Calculated properties

formula; space group; theory; result
Cr2InTlO8; #12; r2SCAN shifted to the HSE06 gap; "refractive index at long wavelengths 2.07; electronic permittivity 4.29; refractive index at 589 nm 2.17; birefringence at long wavelengths 0.088; birefringence at 589 nm 0.095; Abbe number 14"
Cs2LiIrC6N6; #225; r2SCAN shifted to the HSE06 gap with spin–orbit coupling; "refractive index at long wavelengths 1.69; electronic permittivity 2.87; refractive index at 589 nm 1.72; Abbe number 43; onset of direct absorption at 1 per μm 6.87 eV; calculated onset above band gap 0.41 eV"
BaCaMn2Cl8; P-3; r2SCAN+U+rVV10 shifted to the HSE06 gap; "refractive index at long wavelengths 1.74; electronic permittivity 3.03; refractive index at 589 nm 1.77; birefringence at long wavelengths 0.003; birefringence at 589 nm 0.002; Abbe number 40"
Na2PdCl6 (sodium hexachloropalladate); #148; r2SCAN+rVV10 shifted to the HSE06 gap; "refractive index at long wavelengths 2.13; electronic permittivity 4.53; refractive index at 589 nm 2.35; birefringence at long wavelengths 0.015; birefringence at 589 nm 0.029; onset of direct absorption at 1 per μm 2.92 eV"
CdTlAsBr6; #149; r2SCAN+rVV10 shifted to the HSE06 gap; "refractive index at long wavelengths 2.24; electronic permittivity 5.02; refractive index at 589 nm 2.40; birefringence at long wavelengths 0.014; birefringence at 589 nm 0.018; Abbe number 9.5"
TlICl4; #70; r2SCAN+rVV10 shifted to the HSE06 gap; "refractive index at long wavelengths 2.15; electronic permittivity 4.63; refractive index at 589 nm 2.29; birefringence at long wavelengths 0.594; birefringence at 589 nm 0.731; Abbe number 11"
AuOCl; R-3; r2SCAN shifted to the HSE06 gap; "refractive index at long wavelengths 2.34; electronic permittivity 5.49; refractive index at 589 nm 2.56; birefringence at long wavelengths 0.204; birefringence at 589 nm 0.267; onset of direct absorption at 1 per μm 2.50 eV"
Cd3CuCl8; #12; r2SCAN+rVV10 shifted to the HSE06 gap; "refractive index at long wavelengths 1.84; electronic permittivity 3.38; refractive index at 589 nm 1.88; birefringence at long wavelengths 0.076; birefringence at 589 nm 0.087; onset of direct absorption at 1 per μm 3.02 eV"
BiCa2F; #14; r2SCAN shifted to the HSE06 gap with spin–orbit coupling; "refractive index at long wavelengths 2.90; electronic permittivity 8.41; refractive index at 589 nm 3.57; birefringence at long wavelengths 0.108; birefringence at 589 nm 0.412; onset of direct absorption at 1 per μm 1.34 eV"
FeMnF5; #15; r2SCAN+U shifted to the HSE06 gap; "refractive index at long wavelengths 1.61; electronic permittivity 2.60; refractive index at 589 nm 1.68; birefringence at long wavelengths 0.155; birefringence at 589 nm 0.196; onset of direct absorption at 1 per μm 2.79 eV"
Cs3Tb2YTe6; C2/m; r2SCAN+rVV10 shifted to the HSE06 gap; "refractive index at long wavelengths 2.47; electronic permittivity 6.08; refractive index at 589 nm 2.75; birefringence at long wavelengths 0.108; birefringence at 589 nm 0.203; onset of direct absorption at 1 per μm 2.80 eV"
Tl2AgBr2Cl; Cmc21; r2SCAN+rVV10 shifted to the HSE06 gap; "refractive index at long wavelengths 2.17; electronic permittivity 4.69; refractive index at 589 nm 2.27; birefringence at long wavelengths 0.001; birefringence at 589 nm 0.001; Abbe number 14"
Tl5KBr6; #12; r2SCAN+rVV10 shifted to the HSE06 gap; "refractive index at long wavelengths 2.10; electronic permittivity 4.42; refractive index at 589 nm 2.21; birefringence at long wavelengths 0.003; birefringence at 589 nm 0.005; Abbe number 14"
CeTl2S3; #12; r2SCAN+rVV10 shifted to the HSE06 gap; "refractive index at long wavelengths 2.93; electronic permittivity 8.59; refractive index at 589 nm 3.29; birefringence at long wavelengths 0.088; birefringence at 589 nm 0.279; onset of direct absorption at 1 per μm 1.41 eV"
AuKI3; #14; r2SCAN+rVV10 shifted to the HSE06 gap; "refractive index at long wavelengths 3.28; electronic permittivity 10.7; refractive index at 589 nm 1.97; birefringence at long wavelengths 2.065; birefringence at 589 nm 1.390; onset of direct absorption at 1 per μm 0.87 eV"
CsTcF6; R-3m; r2SCAN shifted to the HSE06 gap; "refractive index at long wavelengths 1.59; electronic permittivity 2.53; refractive index at 589 nm 1.69; birefringence at long wavelengths 0.012; birefringence at 589 nm 0.113; onset of direct absorption at 1 per μm 2.04 eV"
TlNb(PO4)2; C2/m; r2SCAN shifted to the HSE06 gap; "refractive index at long wavelengths 1.85; electronic permittivity 3.41; refractive index at 589 nm 1.90; birefringence at long wavelengths 0.038; birefringence at 589 nm 0.045; Abbe number 21"
BiNaCs2Br6; #225; r2SCAN+rVV10 shifted to the HSE06 gap; "refractive index at long wavelengths 1.92; electronic permittivity 3.68; refractive index at 589 nm 1.99; Abbe number 17; onset of direct absorption at 1 per μm 4.10 eV; calculated onset above band gap 0.23 eV"
GaNaS2; #122; r2SCAN shifted to the HSE06 gap; "refractive index at long wavelengths 2.10; electronic permittivity 4.40; refractive index at 589 nm 2.18; birefringence at long wavelengths 0.056; birefringence at 589 nm 0.055; Abbe number 19"
NiSbO2Cl; #11; r2SCAN+U+rVV10 shifted to the HSE06 gap; "refractive index at long wavelengths 2.16; electronic permittivity 4.66; refractive index at 589 nm 2.23; birefringence at long wavelengths 0.100; birefringence at 589 nm 0.113; Abbe number 22"
Zn2GeSiAs4; #121; r2SCAN shifted to the HSE06 gap; "refractive index at long wavelengths 3.53; electronic permittivity 12.5; refractive index at 589 nm 3.52; birefringence at long wavelengths 0.001; birefringence at 589 nm 0.582; onset of direct absorption at 1 per μm 0.61 eV"
Co3Eu2O8; #12; r2SCAN+U shifted to the HSE06 gap; "refractive index at long wavelengths 2.48; electronic permittivity 6.15; refractive index at 589 nm 2.99; birefringence at long wavelengths 0.411; birefringence at 589 nm 1.149; onset of direct absorption at 1 per μm 2.23 eV"
BiZnCa2Sb; #59; r2SCAN+rVV10 shifted to the HSE06 gap; "refractive index at long wavelengths 3.72; electronic permittivity 13.8; refractive index at 589 nm 5.09; birefringence at long wavelengths 0.530; birefringence at 589 nm 1.010; onset of direct absorption at 1 per μm 0.82 eV"
Pu3NpK4O8; #166; r2SCAN shifted to the HSE06 gap; "refractive index at long wavelengths 2.16; electronic permittivity 4.68; refractive index at 589 nm 2.63; birefringence at long wavelengths 0.334; birefringence at 589 nm 0.839; onset of direct absorption at 1 per μm 2.01 eV"
MnMgBi2O6; #14; r2SCAN+U shifted to the HSE06 gap; "refractive index at long wavelengths 2.56; electronic permittivity 6.55; refractive index at 589 nm 2.72; birefringence at long wavelengths 0.071; birefringence at 589 nm 0.091; onset of direct absorption at 1 per μm 2.77 eV"
C9H19ClN2O2S2Si; Pc; r2SCAN+rVV10 shifted to the HSE06 gap; "refractive index at long wavelengths 1.68; electronic permittivity 2.83; refractive index at 589 nm 1.71; birefringence at long wavelengths 0.098; birefringence at 589 nm 0.105; Abbe number 41"
RaNaSb; #189; r2SCAN+rVV10 shifted to the HSE06 gap; "refractive index at long wavelengths 2.95; electronic permittivity 8.73; refractive index at 589 nm 3.79; birefringence at long wavelengths 0.033; birefringence at 589 nm 0.394; onset of direct absorption at 1 per μm 1.32 eV"
GaNaTe2; #140; r2SCAN+rVV10 shifted to the HSE06 gap; "refractive index at long wavelengths 2.89; electronic permittivity 8.36; refractive index at 589 nm 3.45; birefringence at long wavelengths 0.336; birefringence at 589 nm 0.360; onset of direct absorption at 1 per μm 2.17 eV"
Ti(SO4)2·2H2O; #14; r2SCAN+rVV10 shifted to the HSE06 gap; "refractive index at long wavelengths 1.76; electronic permittivity 3.08; refractive index at 589 nm 1.80; birefringence at long wavelengths 0.056; birefringence at 589 nm 0.072; Abbe number 24"
Ti2TeS6; #12; r2SCAN+rVV10 shifted to the HSE06 gap; "refractive index at long wavelengths 3.82; electronic permittivity 14.6; refractive index at 589 nm 2.48; birefringence at long wavelengths 1.557; birefringence at 589 nm 1.131; onset of direct absorption at 1 per μm 1.02 eV"
C3H7NNiO7; #19; r2SCAN+U+rVV10 shifted to the HSE06 gap; "refractive index at long wavelengths 1.57; electronic permittivity 2.45; refractive index at 589 nm 1.58; birefringence at long wavelengths 0.063; birefringence at 589 nm 0.067; Abbe number 52"
Ba4AsPI2; P2/m; r2SCAN+rVV10 shifted to the HSE06 gap; "refractive index at long wavelengths 2.37; electronic permittivity 5.59; refractive index at 589 nm 2.72; birefringence at long wavelengths 0.009; birefringence at 589 nm 0.036; onset of direct absorption at 1 per μm 1.86 eV"